{"formula": "clean monoclinic ZrO₂(1̄11) surface", "case": "O atom (bonded to H and C, and to Zr of the surface; donating an H bond to O) of intact adsorbed EtCOOH, adsorbed at a surface density of 0.75 × 10¹⁴ per cm²", "xc": "r2SCAN+rVV10", "remark": "at best metastable, as a reacted form is lower; a bond of the surface opens", "oxygen–hydrogen bond length [angstrom]": 0.99, "oxygen–carbon bond length [angstrom]": 1.50, "adsorbate–surface O–Zr bond length [angstrom]": 2.24, "H···acceptor distance of the hydrogen bond donated to O [angstrom]": 1.88, "vertical offset Δz from the highest non-H atom of the pre-adsorption surface [angstrom]": 0.7}
{"formula": "hydroxylated (001) surface of anatase TiO₂ with 4.7 terminal OH groups per nm²", "case": "O atom (in C2H7O3Ti; bonded to H and Ti; accepting an H bond from O, donating an H bond to O) of the adsorbed product of the step O-Ti(OMe)3* + H2O → O-Ti(OH)(OMe)2* + MeOH (earlier: Ti(OMe)4 monomer binds at O-H and loses OMe as MeOH), adsorbed at a surface density of 0.78 × 10¹⁴ per cm²", "xc": "r2SCAN+rVV10", "remark": "the real surface's full reconstruction is left out; the product may have lower forms", "oxygen–hydrogen bond length [angstrom]": 0.97, "oxygen–titanium bond length [angstrom]": 1.84, "H···acceptor distance of the hydrogen bond accepted from O [angstrom]": 1.83, "H···acceptor distance of the hydrogen bond donated to O [angstrom]": 1.98, "vertical offset Δz from the highest non-H atom of the pre-adsorption surface [angstrom]": 1.4}